crystal  space group  system  method  remark  result
FeCoO$_4$  -  2D sheet, +1% equibiaxial in-plane strain  DFT-LDA  doubtful  density of states within about 0.2 eV of the Fermi energy 0.732 states/eV per atom; electron spin polarization in an energy window around E$_F$ -49.57 %; strain energy per atom 2.873 meV atom⁻¹
Li2GeWTe6  R3  -  DFT (PBEsol)  -  density of states within about 0.2 eV of the Fermi energy 0.618 states/eV per atom
Ag2Cu2PF  P4mm  at 10 GPa  PBE+rVV10L  -  density of states within about 0.2 eV of the Fermi energy 0.231 states/eV per atom
InGa4P2Sb3  R3m  -1.5% biaxial strain in the (0001) plane  DFT (PBEsol)  -  density of states within about 0.2 eV of the Fermi energy 0.030 states/eV per atom; strain energy per atom 5.143 meV atom⁻¹; average in-plane stress (tensile positive) -2.062 GPa
MgSnAs$_2$  Ima2, no. 46  -  DFT (PBEsol)  -  density of states within about 0.2 eV of the Fermi energy 0.432 states/eV per atom
Ga$_3$AlN$_2$As$_2$  Cmm2, no. 35  +0.5% (001) biaxial strain  DFT-LDA  -  density of states within about 0.2 eV of the Fermi energy 0.124 states/eV per atom
NiZn$_3$  Pm$\bar{3}$m, no. 221  cell parameters taken from NiPt$_3$  DFT (PBEsol)  -  density of states within about 0.2 eV of the Fermi energy 0.389 states/eV per atom; average electron speed at the Fermi level 8.763 10⁵ m/s; largest local spin magnetic moment μ$_{spin}$ 0.000 μ_B
Mo2RhPtAl4  R-3m  at 12 GPa  DFT-LDA  -  density of states within about 0.2 eV of the Fermi energy 1.209 states/eV per atom; largest local spin magnetic moment μ$_{spin}$ 0.000 μ_B
AgMgAuSn  F$\bar{4}$3m, no. 216  cell parameters taken from LiMgAuSn  SCAN  -  density of states within about 0.2 eV of the Fermi energy 0.238 states/eV per atom; average electron speed at the Fermi level 9.597 10⁵ m/s
TiN  Fm-3m  on the lattice of HfN  WC  -  density of states within about 0.2 eV of the Fermi energy 0.567 states/eV per atom; average electron speed at the Fermi level 5.615 10⁵ m/s
In$_2$MnFeO$_6$  P$\bar{6}$m2, no. 187  shear strain of +1.12% between the [0001] and [1$\bar{1}$00] directions  DFT (PBE)  doubtful  density of states within about 0.2 eV of the Fermi energy 0.129 states/eV per atom; electron spin polarization in an energy window around E$_F$ -21.19 %
RuCoAl$_2$  P4/mmm, no. 123  under 6 GPa pressure  DFT (PBE)  -  density of states within about 0.2 eV of the Fermi energy 0.541 states/eV per atom; average electron speed at the Fermi level 4.034 10⁵ m/s
rutile-type RuO$_2$  -  -  revPBE  -  density of states within about 0.2 eV of the Fermi energy 0.560 states/eV per atom
Pb2HfNbO6  P4/mmm  -  DFT-LDA  -  density of states within about 0.2 eV of the Fermi energy 0.373 states/eV per atom
Ta2WCN2  Amm2  +0.8% biaxial strain in the (100) plane  r2SCAN meta-GGA  -  density of states within about 0.2 eV of the Fermi energy 0.045 states/eV per atom
BaMg4Si3  P4/mmm  -  DFT (PBEsol)  -  density of states within about 0.2 eV of the Fermi energy 0.195 states/eV per atom
Lu6ZnInC2  P4/mmm  +0.75% shear strain between [001] and [110]  PBE+D4  -  density of states within about 0.2 eV of the Fermi energy 0.679 states/eV per atom
MnFeNi$_6$  Fm$\bar{3}$m, no. 225  -1.5% (001) biaxial strain  DFT (PBE)  -  density of states within about 0.2 eV of the Fermi energy 0.761 states/eV per atom; electron spin polarization in an energy window around E$_F$ -31.39 %; largest local spin magnetic moment μ$_{spin}$ 3.062 μ_B
Fe$_2$Co$_3$Pt$_3$  P4mm, no. 99  -  DFT-LDA  -  density of states within about 0.2 eV of the Fermi energy 0.891 states/eV per atom; electron spin polarization in an energy window around E$_F$ -27.19 %; largest local spin magnetic moment μ$_{spin}$ 2.924 μ_B
BaFeCoAs$_2$  I$\bar{4}$m2, no. 119  +1% (001) biaxial strain  DFT (PBE)  -  density of states within about 0.2 eV of the Fermi energy 0.589 states/eV per atom; strain energy per atom 1.745 meV atom⁻¹; average in-plane stress (tensile positive) 1.392 GPa
NbNi3  Pmmn  +2.4% biaxial strain in the (010) plane, other dimensions held  LDA (VWN)  -  density of states within about 0.2 eV of the Fermi energy 0.673 states/eV per atom
Ti4MoN5  R-3m  -1.5% uniaxial strain along [0001]  r2SCAN meta-GGA  -  density of states within about 0.2 eV of the Fermi energy 0.414 states/eV per atom
La3Tl  Pm-3m  -  DFT (PBEsol)  -  density of states within about 0.2 eV of the Fermi energy 1.375 states/eV per atom
GdY  R$\bar{3}$m, no. 166  cell parameters taken from LaY  r2SCAN meta-GGA  -  density of states within about 0.2 eV of the Fermi energy 1.074 states/eV per atom; average electron speed at the Fermi level 3.198 10⁵ m/s; electron spin polarization in an energy window around E$_F$ 49.47 %; largest local spin magnetic moment μ$_{spin}$ 7.216 μ_B